compound, space group, functional, result
Zr2Pt2Zn3, C2/m, r2SCAN meta-GGA, interband ε2 (3 eV) 13; interband ε2 (5 eV) 10
Cd1 Ni4 P3, No. 44, r2SCAN meta-GGA, interband ε2 (0.5 eV) 36; interband ε2 (0.75 eV) 55; interband ε2 (1 eV) 35; interband ε2 (1.25 eV) 34; interband ε2 (1.5 eV) 28; interband ε2 (2 eV) 20
Au9 Pd2 Sr3, No. 71, r2SCAN meta-GGA, interband ε2 (0.5 eV) 42; interband ε2 (0.75 eV) 32; interband ε2 (1 eV) 30; interband ε2 (1.25 eV) 24; interband ε2 (1.5 eV) 18; interband ε2 (2 eV) 12
Al2 Au1 Pd6, No. 12, r2SCAN meta-GGA, interband ε2 (0.5 eV) 66; interband ε2 (0.75 eV) 37; interband ε2 (1 eV) 31; interband ε2 (1.25 eV) 25; interband ε2 (1.5 eV) 24; interband ε2 (2 eV) 18
Y2Rh4Cu2B, I4/mmm, r2SCAN meta-GGA, interband ε2 (3 eV) 19; interband ε2 (5 eV) 9.9
ZrGe, Pnma, r2SCAN meta-GGA, interband ε2 (0.5 eV) 68; interband ε2 (0.75 eV) 54; interband ε2 (1 eV) 36; interband ε2 (1.25 eV) 31; interband ε2 (1.5 eV) 24; interband ε2 (2 eV) 18
Ga1 La2 Ni4 Si1, No. 164, r2SCAN meta-GGA, interband ε2 (0.5 eV) 59; interband ε2 (0.75 eV) 31; interband ε2 (1 eV) 21; interband ε2 (1.25 eV) 16; interband ε2 (1.5 eV) 19; interband ε2 (2 eV) 14
Ge6 Ru7 Ti4, No. 229, r2SCAN meta-GGA, interband ε2 (3 eV) 21; interband ε2 (5 eV) 9.0
C3 Ti5 Zn2, No. 166, r2SCAN meta-GGA, interband ε2 (3 eV) 15; interband ε2 (5 eV) 11
NbCrB, Pnma, r2SCAN meta-GGA, interband ε2 (0.5 eV) 71; interband ε2 (0.75 eV) 51; interband ε2 (1 eV) 41; interband ε2 (1.25 eV) 33; interband ε2 (1.5 eV) 30; interband ε2 (2 eV) 25
Ca2 Ir1 Rh1 Sn4, No. 38, r2SCAN meta-GGA, interband ε2 (0.5 eV) 47; interband ε2 (0.75 eV) 28; interband ε2 (1 eV) 18; interband ε2 (1.25 eV) 23; interband ε2 (1.5 eV) 18; interband ε2 (2 eV) 14
Co1 Ge1 Nd1, No. 129, r2SCAN meta-GGA, interband ε2 (0.5 eV) 43; interband ε2 (0.75 eV) 31; interband ε2 (1 eV) 28; interband ε2 (1.25 eV) 23; interband ε2 (1.5 eV) 17; interband ε2 (2 eV) 14